Calculated properties

r²SCAN predicts that N on B's site next to O on N's site in h-BN (P63/mmc) (at the measured lattice, charge 0, Cs symmetry, atom: the defect's O, with 2 B as neighbours) has an on-site force constant along the stiffest axis (all other atoms fixed) of 50.8 eV/Å², a middle eigenvalue of the on-site force-constant matrix with all other atoms held fixed of 26.9 eV/Å² and an on-site force constant along the softest direction (all other atoms fixed) of 8.66 eV/Å².
LAK on r²SCAN geometries predicts that a Zn atom (neighbours O at 1.99, 1.99, 2.01, 2.02 and 2.32 Å; nearest metal Zn at 3.02 Å; 2.21 Å from the defect) at interstitial H (charge +1; as a hydroxyl; nearest metals Zn at 2.2 Å, Ga at 2.5 Å, Zn at 2.5 Å, Zn at 2.9 Å and Ga at 3.0 Å) in non-crystalline Ga-Zn oxide of metal composition Ga:Zn = 1:2 (remark: such values missed their lab check; a learned potential made the glass) has a QCC C_Q for Zn-67 of -7.9 MHz and an EFG tensor asymmetry of 0.37.
r²SCAN+rVV10 gives a cluster of 2 rhenium atoms on a silanized, (101)-oriented α-cristobalite SiO2 substrate with 2.4 trimethylsilyloxy and 2.4 OH groups per square nanometre (remark: this method missed its lab check; reactions weren't searched for, so a lower one may exist) an energy of a surface-bond-breaking form relative to the ground-state intact form of -3.95 eV.
TASK predicts that a Si vacancy near the interface of nitridated SiO2 with the polar faces of 4H-SiC (3.2 Å into the 4H-SiC from interface 1, the Si face, (0001), of 4H-SiC against nitrided SiO2, at a site bonded to 4 C) (remark: one site in one model; shallow levels aren't counted; the defect moves or rebonds away from this site; its rebonding leaves an atom further out short of a bond) has a stable charge state q at EF = EV (4H-SiC) of 2 e and a q at EF = E_CBM (4H-SiC) of -4 e.
optB88-vdW//rev-vdW-DF2 predicts that the dissociation of TaBr5* into TaBr4* and Br* on the Al-terminated Al3Ta(110) surface precovered with 17.2 Al atoms/nm² (supercell area of 1.4 nm²) (remark: the same calculation in rev-vdW-DF2 missed its lab check on clean surfaces' barriers; the saddle has no imaginary mode on a rigid slab) has an energy barrier for the surface reaction from the adsorbed initial state of 0.33 eV, an apparent activation energy relative to the gas-phase reactant of -1.18 eV and a ΔΔE_TS (covered − clean, each vs. gas phase) of 1.03 eV.
HSE06-D3(BJ)//r²SCAN+rVV10 with a CCSD(T) cluster correction gives the etch step (*N)2(*NH)SiH + HF(g) + HF(g) → (*N)2(*NH)SiF + HF(g) + H2(g) (HF replacing H, with a second HF as the proton's relay) on β-Si3N4 (0001) slab, Si-H coverage 6.0 nm⁻² and NH coverage 6.0 nm⁻² (cell area 1.50 nm²) (remark: r2SCAN+rVV10 missed its lab check on barriers) an Ea (from the adsorbed state) of 1.92 eV, a saddle-point energy relative to the separated-reactant asymptote of 1.12 eV and a reverse barrier from the adsorbed products of 3.05 eV.
PBEsol ΔSCF on r²SCAN+rVV10 geometries predicts that a C atom (bonded to 3 H and N; one of 8 alike) of intact adsorbed Ti(NMe2)4 on bare Si(100), with buckled dimers (p(2×2)) (coverage 0.85 per nm²) (remark: not checked against measurements; partly dissociated, with a bond stretched by over 18%) has a ΔBE(C 1s) referenced to C with 3 H neighbors and one N neighbor in gaseous Ti(NMe2)4, 8-atom average of -0.25 eV.
dielectric-dependent range-separated hybrid r²SCAN predicts that interstitial hydrogen within the layer of free-standing single-layer 1T-HfSe2 has a thermodynamically stable charge state with the Fermi level at mid-gap of -1 e, a highest thermodynamically stable charge state of 0.00 e and a most negative stable charge state of -1 e.
rev-vdW-DF2//r²SCAN+rVV10 gives the reaction Sn* + Hdmae(g) → Sn(dmae)* + H* (on O) (dmae = 2-dimethylaminoethoxide) at a top Sn atom (originally bonded to 5 O) on bare rutile SnO2(110) (1.29 nm² cell) (remark: not checked against measurements; a state may be metastable; sensitive to the slab's thickness) an energy change on ligand uptake of -2.84 eV.
harmonic transition-state theory on rev-vdW-DF2 gives the reaction Rh(MeCp)(chd)* → Rh(cyclo[CH2CHCHCHCHCH])(MeCp)* + H* on Rh(111) precovered with 10.2 H per nm² (1.57 nm² cell, chd: 1,3-cyclohexadiene) (remark: this method missed its lab check on clean surfaces' barriers; any barrier to entering the layer is left out; may be too fast, as any rise to the separated fragments isn't counted) a log10 of the reactive sticking coefficient at 300 °C, neglecting site blocking by the layer of -0.1.
r²SCAN predicts that an extra W atom in organosilicate glass (SiCOH), CH2 bridge fraction 25% (total charge +1, sample mean over the set of cells) (remark: the glass is a bond-switching model; an electronic state is unsure; a saddle is unconfirmed) has a W Bader charge, transition-state configuration of migration of 1.23 e, a total magnetization at the diffusion saddle point of 2.3 μ_B, a nearest-neighbour distance of W at the migration saddle point of 1.75 angstrom and a host strain energy at the saddle point of the hop of 5.57 eV.
r²SCAN gives the Na-Na pair (Na_Zn–Na_Zn) in sphalerite (zinc monosulfide) (global-minimum configuration found for each charge state) (remark: the pair may not be bound; not checked against measurements) a P_min (q = -2, EF at VBM), lowest principal value of the elastic dipole tensor Pij (P > 0 for expansion) of 10.1 eV, a second-largest principal value of the elastic dipole tensor Pij at q = -2 with the Fermi level at the valence band edge (positive sign for expansion) of 12.5 eV and an elastic dipole tensor, max. principal value (q = -2, EF at VBM, > 0 for expansion) of 12.5 eV.
PBEsol (partly with r²SCAN force constants) + T-matrix and Boltzmann transport gives interstitial Mn in alpha-Al2O3 (R-3c) (charge +3, 2 unpaired electrons, no free-carrier scattering, 1e20 defects/cm³, averaged over directions) (remark: the same calculation in r2SCAN missed its lab check on dopants that give free carriers; the defect's scattering is probably a little low; leaves out scattering by the defect's spin or reorientation) a lattice thermal conductivity κL at 300 K with the defect modeled as a massless force-constant perturbation of 27.7 W/(m K).
LAK on r²SCAN geometries predicts that an O atom (bonded to 1 Ga and 2 Zn; 3.23 Å from the defect) at an O vacancy holding one H (charge -1; as H on metal; the missing O was bonded to 1 In, 1 Ga and 2 Zn; nearest metals Ga at 1.8 Å, Zn at 2.1 Å, In at 2.4 Å, Zn at 2.7 Å and Ga at 3.2 Å) in amorphous In-Ga-Zn-O (In:Ga:Zn = 3:2:1) (remark: such values missed their lab check; a learned potential made the glass; it may ionize in a larger cell; metals trap two of the electrons, and in HSE06 such forms are almost never as stable as charge +1; the sign means little, as η is near 1) has a ¹⁷O quadrupolar coupling constant C_Q of -3.73 MHz.
HSE predicts that a Sc substitutional on Ti (Sc_Ti) in anatase titanium(IV) oxide (charge state 0, total spin 1/2, approximate point group C2v) (remark: a lower, rearranged state exists) has a total spin-up minus spin-down population of the O atoms of 1.06 electrons, a total spin-up minus spin-down population of the Sc atoms of 0.00 electrons and a total spin-up minus spin-down population of the Ti atoms of -0.05 electrons.
rev-vdW-DF2 predicts that the reaction (CH3)2NNH2* → N(CH3)2* + NH2* on Ir(111) precovered with 7.8 CO per nm² (1.03 nm² cell) (remark: the layer rearranges into a higher form than its reference, and a lower one may exist) has a N–N separation in the transition state of the bond undergoing scission of 3.20 angstrom, an imaginary frequency of the transition state (magnitude, rigid slab) of 85 1/cm, a q_Bader(ads) at the TS of -0.26 e and a ZPVE correction to the forward barrier height of -0.21 eV.
HSE gives Au on Hf's site in HfZrO4 (P21) (an ordered alloy, with the pure elements as reservoirs) (remark: a hybrid suits this metal reservoir poorly; not checked against measurements) a defect formation energy E^f for a mid-gap Fermi level of 11.71 eV, an equilibrium charge state for a mid-gap Fermi level of -1 e, a formation energy at the VBM for charge state +1 of 11.74 eV, a formation energy at the VBM for charge state 0 of 13.09 eV, a formation energy at the VBM for charge state -1 of 14.58 eV and a formation energy at the VBM for charge state -2 of 17.56 eV.
HSE06 on r²SCAN geometries predicts that an H atom (neighbours In at 1.69 Å (which has 3 O); nearest O at 2.50 and 2.67 Å) at an O vacancy with one H 2.7 Å away (charge -1; as H on metal; the missing O was bonded to 2 In and 1 Zn; the metals nearest to the vacant site are Zn at 1.7 Å, In at 1.7 Å, In at 2.3 Å, Zn at 3.2 Å and In at 3.3 Å) in amorphous InGaZnO4 of low density (5.53 g/cm³) (remark: such values missed their lab check, which had only other elements; a learned potential made the glass; metals trap two of the electrons, and in HSE06 such forms are almost never as stable as charge +1) has an electric quadrupole coupling constant C_Q of the ²H nucleus of 0.069 MHz and an EFG tensor asymmetry of 0.04.
harmonic transition-state theory on rev-vdW-DF2 gives the surface dissociation step SiFN(CH3)2* + * → SiN(CH3)2* + F* on Si/Ti-terminated Ti5Si3(0001) (remark: this method missed its lab check on barriers; the program warned about an electronic state; the barrier may be too low, as DFT didn't follow the whole path) a log10 k_fwd (s⁻¹) at 200 °C of 9.9, a log10 k_fwd (s⁻¹) at 300 °C of 10.4, a log10 k_fwd (s⁻¹) at 400 °C of 10.8 and a log10 of the reverse reaction rate per site in s⁻¹ at unit coverages and 300 °C of 3.7.
r²SCAN predicts that a Zn atom (bonded to 4 O at 1.88 to 2.22 Å) in non-crystalline Ga-Zn oxide of metal composition Ga:Zn = 2:1 (pristine structure from quench run 7) (remark: such values missed their lab check; a learned potential made the glass) has a QCC C_Q for Zn-67 of -30.5 MHz and an EFG tensor asymmetry of 0.39.
HISS predicts that In on Al's site near the interface of amorphous Al2O3 on amorphous InGaZnO4 (0.2 Å into the amorphous InGaZnO4 from interface 1, at a site bonded to 5 O) (remark: one site in one model; a metastable level in HSE06; involves a charge at which the stack's own anions bond to each other; the same calculation in HSE06 missed its lab check) has a defect level (+2/+1) above EV of a-InGaZnO4 of 2.38 eV.
rev-vdW-DF2//r²SCAN+rVV10 predicts that the etch step (*Ge)(*GeH)2Ge• + Cl2(g) → (*Ge)(*GeH)2GeCl + Cl(g) (the dangling bond taking Cl from Cl2) on Ge(110), with one H on each top Ge atom (1.36 nm² cell) (remark: not checked against measurements; other bonds change too; without the halogen atom's spin-orbit coupling) has a reaction energy ΔEr (free reactants → free products) of -0.94 eV and an energy change on forming the adsorbed products from the separated reactants of -2.63 eV.
r²SCAN predicts that C diffusion along the coincidence interface of Mo(110) with bcc Ta(110) (domain matching at 9:8 surface unit cells, 19.5° twist, Ta carrying strains of 1.1% and 1.1%) (remark: this method missed its lab check; an idealized interface; metastable, as the host can rebuild around the defect; the defect probably lies lower away from the interface; an atom of the conductor has entered the other material) has a ΔE_seg (reference: most stable solute site in bulk Mo, negative = segregation favored) of -1.41 eV.
G0W0 from r²SCAN + r²SCAN relaxation energies gives an Ir substitutional on Y (Ir_Y) in YAG (yttrium aluminium garnet) (#230) (remark: spin-orbit coupling matters here, and is left out; less sure for a partly filled d or f shell; the host's gap may be too narrow; not converged with the cell's size; not checked against measurements) a trap level Et − Ev (2+/+) of 2.00 eV and a trap level Et − Ev (−/2−) of 4.71 eV.
HSE06 on r²SCAN geometries predicts that a Zn atom (bonded to 4 O; 3.53 Å from the defect) at an O vacancy holding two H (charge +2; as one H on metal and a hydroxyl; the missing O was bonded to 1 Ga and 3 Zn; nearest metals Ga at 1.7 Å, Zn at 2.1 Å, Zn at 2.1 Å, Zn at 2.3 Å and Zn at 3.4 Å) in non-crystalline Ga-Zn oxide of metal composition Ga:Zn = 1:5 (remark: such values missed their lab check; a learned potential made the glass) has a QCC C_Q for Zn-67 of 16.3 MHz.
BEEF-vdW on rev-vdW-DF2 geometries gives an ordered monolayer of the carboxylic acid C11H5F17O2 (R-COOH → RCOO* + ½ H2, R = 1H,1H,2H,2H-perfluorodecyl) on pristine Co(0001) (molecules packed at 3.17 per nm², 1 to a cell) (remark: not checked against measurements) a reaction energy per molecule relative to the uncoated surface and gas-phase molecules (negative = favorable) of -1.58 eV and a work function of the bare surface of 5.14 eV.
rev-vdW-DF2 predicts that an ordered monolayer of the thiol C10H5F17S (R-SH → RS* + ½ H2, R = 1H,1H,2H,2H-perfluorodecyl) on bare tetragonal W2N(001), of the β-Mo2N type (2.73 molecules per nm², 1 per cell) (remark: this kind of calculation missed its lab check; such changes were mostly too negative) has a ΔΦ of 0.66 eV.
r²SCAN+rVV10 + spin-orbit coupling gives CH on Se's site in free-standing monolayer 1T-SnSe2 (remark: such values missed their lab check) a trap level Et − Ev (2+/+) of -0.51 eV, a trap depth Ec − Et (2+/+) of 1.59 eV, a charge-state transition energy E(+2/+1) on the absolute vacuum scale of -6.81 eV, a trap level Et − Ev (+/−) of 0.42 eV, a trap depth Ec − Et (+/−) of 0.65 eV and a charge-state transition energy E(+1/-1) on the absolute vacuum scale of -5.87 eV.
r²SCAN + one-dimensional multiphonon theory with HSE06 coupling gives a Fe substitutional on Al (Fe_Al) in w-aluminium nitride (μ_tot(q = 0) = 5 μB, μ_tot(q = -1) = 4 μB) (remark: other routes probably dominate; such values missed their lab check badly, and real capture can be far faster) a σn (direct multiphonon, 300 K, q = 0) of 2.1e-22 cm².
r²SCAN gives an added Sb atom in a-Ti37Al27C36 (largest-void insertion with ionic relaxation, mean of the per-site values) (remark: a learned potential made the glass) a magnetic moment of Sb at the saddle point of the lowest-barrier hop of 0 μ_B and a shortest interatomic distance to Sb at the saddle point of the minimum-barrier jump of 2.56 angstrom.
ωB97X-D3(BJ) gives gaseous BMe3(thf)⁺ (doublet, cation of: trimethyl(tetrahydrofuran)boron) a ZPE of 6.371 eV.
ωB97X-D3(BJ) predicts that the transition state of the gas-phase abstraction Cu(P(CH3)3)Cp + NH2 → Cu(P(CH2)(CH3)2)Cp + NH3 (S = 1/2 pathway) has an imaginary frequency ν‡ (absolute value) of 1095 1/cm, a r(Cu–N) for the extra bond linking the two reactants of 1.99 angstrom, a Mayer bond order of the additional Cu–N bond between the two reactants of 0.61, a sum of Hirshfeld atomic charges Σq over the fragment from reactant 1 of 0.12 e and a Nα − Nβ on the first reactant fragment of 0.89.